Task: estimate the PBE+D3 result for zinc-blende aluminum arsenide in No. 216 ([001] axis strained by +1%, remaining dimensions unchanged) (remark: doubtful).
Answer: directionally averaged hole effective mass (harmonic mean) 0.231 m0, energy difference ΔE with respect to the unstrained lattice 0.756 meV per atom and uniaxial stress (+ tensile, − compressive) 1.052 GPa